r²SCAN predicts that Al10C10Ca4Mg (No. 164) has a mass density of 3.02 g/cm^3, a decomposition energy ΔEd (compound minus competing phases) of 3 meV/atom and a cohesive energy of 5.20 eV/atom. r2SCAN+U predicts that FeO16SbTi6 (No. 3) has a mass density of 4.79 g/cm^3 and a decomposition energy ΔEd (compound minus competing phases) of 8 meV/atom. r²SCAN predicts that CHfN3Na (No. 67) has a mass density of 4.25 g/cm^3, a decomposition energy ΔEd (compound minus competing phases) of 231 meV/atom and a cohesive energy of 5.69 eV/atom. r2SCAN+rVV10 gives Al38CdSb40Ti (No. 160) a mass density of 4.28 g/cm^3, a decomposition energy ΔEd (compound minus competing phases) of 29 meV/atom, a cohesive energy of 3.47 eV/atom and a total DOS at the Fermi energy of 0.09 per eV per atom. r²SCAN gives Co8Mn3Si5 (No. 221) a mass density of 7.47 g/cm^3, a decomposition energy ΔEd (compound minus competing phases) of 5 meV/atom, a cohesive energy of 4.89 eV/atom and a total DOS at the Fermi energy of 0.19 per eV per atom. r2SCAN+rVV10 gives KSbSn (No. 166) a mass density of 4.30 g/cm^3, a decomposition energy ΔEd (compound minus competing phases) of -37 meV/atom and a cohesive energy of 2.82 eV/atom. r²SCAN predicts that C6HfNb2Ta9 (No. 8) has a mass density of 13.60 g/cm^3, a decomposition energy ΔEd (compound minus competing phases) of 75 meV/atom, a cohesive energy of 8.20 eV/atom and a total DOS at the Fermi energy of 0.37 per eV per atom. r2SCAN+U predicts that CuO2Rb3 (No. 92) has a mass density of 4.17 g/cm^3 and a decomposition energy ΔEd (compound minus competing phases) of 8 meV/atom. PBEsol predicts that Cs2Rb2Se (No. 111) has a mass density of 2.74 g/cm^3, a decomposition energy ΔEd (compound minus competing phases) of 100 meV/atom and a total DOS at the Fermi energy of 0.46 per eV per atom. When GdFeO3 (Pnma) is measured, the density is 7.531 g/cm³ (single crystal, X-ray density, X-ray diffraction). r²SCAN predicts that orthorhombic gadolinium ferrite has a mass density of 7.56 g/cm^3, a decomposition energy ΔEd (compound minus competing phases) of -4 meV/atom and a cohesive energy of 6.20 eV/atom. r²SCAN gives Ca2V2O7 (calcium pyrovanadate) (No. 12) a mass density of 3.02 g/cm^3, a decomposition energy ΔEd (compound minus competing phases) of -47 meV/atom and a cohesive energy of 6.05 eV/atom. PBEsol predicts that F8N3O5Ti8 (No. 123) has a mass density of 4.30 g/cm^3, a decomposition energy ΔEd (compound minus competing phases) of 66 meV/atom and a total DOS at the Fermi energy of 0.26 per eV per atom. In experiments on MgSe (cubic), the density is 4.2 g/cm³. In experiments on MgSe (phase not stated), the cohesive energy is 662 kJ/mol (heats of formation). r2SCAN+rVV10 predicts that zinc-blende magnesium selenide has a mass density of 3.29 g/cm^3, a decomposition energy ΔEd (compound minus competing phases) of 24 meV/atom and a cohesive energy of 3.71 eV/atom. Experimentally, BeI2 (phase not stated) has a density of 4.33 g/cm³ (298 K) and a cohesive energy of 2.52 eV per atom (heats of formation). r²SCAN predicts that BeI2 (beryllium diiodide) (No. 33) has a mass density of 4.33 g/cm^3, a decomposition energy ΔEd (compound minus competing phases) of 20 meV/atom and a cohesive energy of 2.75 eV/atom. PBE0 gives AcB6O18Ra6Tm (No. 148) a mass density of 6.95 g/cm^3 and a decomposition energy ΔEd (compound minus competing phases) of 11 meV/atom. r2SCAN+U gives Li3CrF6 (P21/c) a mass density of 3.22 g/cm^3. r2SCAN+rVV10 predicts that Ge3PbTe4 (No. 160) has a mass density of 6.44 g/cm^3, a decomposition energy ΔEd (compound minus competing phases) of 61 meV/atom and a cohesive energy of 3.26 eV/atom. r²SCAN predicts that B2BeC2 (No. 59) has a mass density of 2.33 g/cm^3, a decomposition energy ΔEd (compound minus competing phases) of 12 meV/atom and a cohesive energy of 6.43 eV/atom. r²SCAN gives La12Ni5Bi (Immm) a mass density of 6.80 g/cm^3, a decomposition energy ΔEd (compound minus competing phases) of 16 meV/atom, a cohesive energy of 4.36 eV/atom and a total DOS at the Fermi energy of 0.91 per eV per atom. r²SCAN gives Ag2KSb2Sr (No. 164) a mass density of 5.26 g/cm^3, a decomposition energy ΔEd (compound minus competing phases) of 36 meV/atom, a cohesive energy of 2.84 eV/atom and a total DOS at the Fermi energy of 0.24 per eV per atom. r²SCAN gives AlGaO3 (No. 148) a mass density of 5.30 g/cm^3, a decomposition energy ΔEd (compound minus competing phases) of 13 meV/atom and a cohesive energy of 5.68 eV/atom. r²SCAN gives MgMoO4 (magnesium molybdate) (No. 12) a mass density of 2.66 g/cm^3, a decomposition energy ΔEd (compound minus competing phases) of 31 meV/atom and a cohesive energy of 5.58 eV/atom. r²SCAN gives B4NTi3 (No. 166) a mass density of 4.75 g/cm^3, a decomposition energy ΔEd (compound minus competing phases) of 54 meV/atom, a cohesive energy of 6.70 eV/atom and a total DOS at the Fermi energy of 0.34 per eV per atom. r2SCAN+rVV10 gives (NH4)2K10NaZn6RhF28 (P1) a mass density of 3.49 g/cm^3, a decomposition energy ΔEd (compound minus competing phases) of 33 meV/atom and a cohesive energy of 3.84 eV/atom.